First-principles data

Task: estimate the r²SCAN result for interstitial Li at the C core of the Frank partial of vacancy type in SiC in P63mc (4H polytype, Burgers vector 1/4[0001], line along ⟨11-20⟩, fault plane (0001), lowest core structure found, one defect per 12.3 Å of line).
Answer: dNN(Li) at the dislocation core, q = 0 1.90 Å, Löwdin charge on Li at the dislocation core in charge state 0 0.77 e, m_Hirshfeld(Li) at the dislocation core, q = 0 0.01 μB, separation between the most favourable binding site and the centre of the dislocation core in charge state 0 1.2 Å and percentage excess in Voronoi volume, in the pristine core, at its preferred site in charge state 0 -2.5 %